Calculated properties

According to r²SCAN on HSE06 geometries, a vacancy of B next to a vacancy of N in BN in F-43m (charge +2, spin 1, about C3v symmetry, nucleus: B with 4 N at 1.52 to 1.58 Å, 1.52 Å from the atom with the most spin, mean of 6 alike) (remark: the sign means little, as η is near 1) has a quadrupole coupling eQVzz/h of ¹¹B of -0.58 MHz.